{"compound": "CeYCo6B4", "space_group": "P6/mmm, no. 191", "system": "(0001) biaxial strain, ε = +3%", "method": "r²SCAN", "remark": "doubtful", "E_strain [meV per atom]": 20.26}
{"compound": "ordered Ga0.5Al0.5N", "space_group": "P3m1, no. 156", "system": "P3m1-ordered, unlike-pair fraction 33%", "method": "GGA-PBE", "total energy with respect to the P3m1 configuration with 17% unlike-atom pairs [meV per atom]": 0.876}
{"compound": "smithsonite (zinc carbonate)", "space_group": "R-3c, no. 167", "system": "-3% biaxial strain in (10-10), no Poisson relaxation", "method": "mBJ", "computed direct band gap [eV]": 6.660}
{"compound": "Mg2CdSnO4", "space_group": "Pm", "method": "SevenNet-0+D3(BJ) (machine-learned potential)", "compression modulus [GPa]": 97}
{"compound": "NbMo3S8", "space_group": "P-6m2, no. 187", "system": "uniaxially strained by -1.5% along [0001]", "method": "GFN1-xTB (tight binding)", "remark": "doubtful: it relaxed to a cell whose proportions differ from the given one's by over 8%", "volume per atom [Å³/atom]": 17.2}
{"compound": "H2MnO2", "system": "free-standing 2D crystal, strained +1% along both in-plane axes", "method": "GGA-PBEsol", "maximum local spin moment [μB]": 4.492, "E_strain [meV per atom]": 0.653, "mean normal membrane stress (tension positive) [N/m]": 0.736}
{"compound": "Li3PS4", "space_group": "I-42m", "system": "+1.5% biaxial strain in the (110) plane", "method": "GGA-PBE", "E_strain [meV per atom]": 1.324, "mean in-plane normal stress in the tension-positive convention [GPa]": 0.748}
{"compound": "CoNiSi4", "space_group": "P4/mmm, no. 123", "system": "(001) biaxial strain, ε = -1%", "method": "MACE-MPA-0 (machine-learned potential)", "E_strain [meV per atom]": 1.575, "mean in-plane normal stress in the tension-positive convention [GPa]": -1.929}
{"compound": "BiAlO3", "space_group": "R3m, no. 160", "method": "AM05", "remark": "doubtful: it includes the strain energy of another functional's geometry", "formation energy per atom [eV atom⁻¹]": -2.08}
{"compound": "CaZrO3", "space_group": "P4mm", "system": "on the lattice of PbZrO3", "method": "HSE06@PBE", "computed VBM–CBM gap [eV]": 5.11}
{"compound": "BiMnSe3", "space_group": "C2/m", "method": "r²SCAN", "remark": "doubtful: it includes the strain energy of another functional's geometry", "formation energy per atom [eV atom⁻¹]": -0.43}
{"compound": "Cd2ZnS3", "space_group": "I-4m2, no. 119", "method": "Stillinger-Weber (force field)", "VRH shear modulus G [GPa]": 35.25, "Young's modulus (Voigt–Reuss–Hill average) [GPa]": 90.38, "c11 [GPa]": 131.2, "c12 [GPa]": 34.42, "c13 [GPa]": 46.35, "c33 [GPa]": 106.1}